Simulation summary

A sheet of 1T-CrTe2 [P-3m1] (4 layers) was studied in r²SCAN+rVV10, where its density of states N(E) averaged over approximately E_F ± 0.2 eV equals 0.469 states/eV per atom, its spin polarization around the Fermi energy equals 30.44 % and its largest single-site spin moment (m_max) equals 3.028 μ_B. Within CHGNet 0.3.0 (machine-learned potential), NbO8TaV2 [#2] is found to have a θ_D^el of 437.5 K. Within HSE06@PBE, a (100)-oriented surface of HfGeO4 (hafnium germanate) [#65] (d_slab = 9.8 Å) is found to have a calculated smallest direct gap of 2.421 eV. Within DFT-PBEsol, a (001)-cut slab of ZrSiO4 (zirconium silicate) (approximately 8 Å thick, with S on the outermost O sites) is found to have an E_vac − E_CBM of 4.75 eV. A neutral vacancy on the Te sublattice (V_Te) (next to 6 Sb) in a sheet of GeSb2Te4 (GST124) (calculated in a cell of 28 atoms) was studied in DFT-PBE (remark: doubtful), where its E_vac − E_CBM equals 4.45 eV. Within WC, the (110) surface of B2 NiAl [Pm-3m] (8.2 Å film) (remark: doubtful: it includes the strain energy of another functional's geometry) is found to have a surface energy γ of 1.80 J/m2. Within DFT (LDA), the (100) surface of CsAlBr4 [Pnma] (12.6 Å film) is found to have an E_vac − E_CBM of 2.88 eV. A freestanding sheet of MoSSe3W [#31] (thickness 1 layer) was studied in DFT (LDA) (remark: doubtful: it includes the strain energy of another functional's geometry), where its heat of formation equals -0.71 eV atom⁻¹. Within RPBE+D3, Al2PAs [C2] is found to have a calculated band-gap energy of 1.50 eV. A (11-20)-cut slab of Zr (zirconium) (around 8 Å in thickness) was studied in DFT-PBEsol, where its lattice parameter a equals 5.116 Å, its b-axis lattice constant equals 5.504 Å, its ⟨d_NN⟩ equals 3.002 Å and its vertical height h between the lowest and highest atoms equals 6.076 Å. A neutral Al-on-Ga antisite defect (Al_Ga) (site 1 of 3) in Al2Ga3InN6 [#8] (calculated in a cell of 36 atoms) was studied in HSE06@PBE, where its calculated width of the largest electronic gap close to E_F equals 3.131 eV and its calculated energy gap between occupied and unoccupied states equals 3.131 eV. Ba2Ca2O8RuTi [#38] was studied in DFT-HSE06, where its net magnetic moment μ equals 0.14 μB per atom.